compound, symmetry, case, method, remark, result
SnGa2Co2, P-3m1, -, GGA-PBEsol, -, a 4.173 Å; lattice parameter c 4.858 Å
ZrO2 (zirconia), -, "(001)-oriented film, ≈8 Å thick, O → S substitution at the outermost O sites", LDA, -, VBM depth below vacuum 6.85 eV
Zn6S4SeTe, Cm, "neutral vacancy on the Zn sublattice (site 5 of 6), 36 atoms/cell", r²SCAN, -, average displacement of first-nearest-neighbor atoms away from the defect site 0.029 Å; maximum host-atom displacement 0.117 Å
VHf2CN2, P3m1, -, SG4, -, computed E_gap 0.00 eV
Sr2Ag2In, C2/c, "(010) surface, 6.1 Å film", HSE, -, work function Φ 2.79 eV
AgSrGe3 (100) surface, I4mm, t_film = 9.1 Å, r²SCAN, -, work function Φ 3.74 eV
GaRh3Y2Ge4, P-4m2, "Cd substituting for Ga, 1 out of 4", GGA-PBEsol, -, energy of substitution 0.48 eV
Mg3Ba4 (101) surface, I4/mmm, t_film = 12.5 Å, LDA, -, computed E_gap 0.00 eV
VTaB4 (11-20) surface, P6/mmm, t_film = 7.6 Å, HSE, -, work function Φ 4.88 eV
InRh5Sc4 (110) surface, P4/mmm, t_film = 9.1 Å, vdW-DF, doubtful: it includes the strain energy of another functional's geometry, surface energy γ 1.44 J/m²
ZrNbAlC, P-6m2, -, r²SCAN, -, atomic volume 15.8 Å³ per atom
Sb2SSeTe, -, "neutral vacancy on the Se sublattice in a sheet, 20 atoms/cell", GGA-PBEsol, -, EA 4.33 eV
tetra-auricupride (CuAu), -, "Co substituting for Cu, 1 out of 16", optB88-vdW, -, density of states within about 0.4 eV of the Fermi energy 0.375 states/eV per atom; net μ_spin per cell 1.469 μ_B; largest single-site spin moment (m_max) 1.534 μ_B
Al4Mo, P1, "Si substituting for Al (site 2 of 7), 1 out of 24", r²SCAN, -, density of states within about 0.4 eV of the Fermi energy 0.275 states/eV per atom
ZnCaBa (110) surface, P4/mmm, t_film = 5.5 Å, GGA-PBEsol, -, surface energy γ 0.47 J/m²
IrCuK2H6, P-3m1, -, LDA, without LO-TO splitting, highest optical phonon frequency at Γ 1961 cm⁻¹